{"compound": "alpha-molybdenum ditelluride", "system": "Ir_Mo", "method": "r²SCAN+rVV10", "remark": "the spin is unsure", "unpaired electrons (charge +1)": 0.0, "unpaired electrons (charge 0)": 1, "local moment on the Ir atom (charge 0, in its PAW sphere) [μB]": 0.14}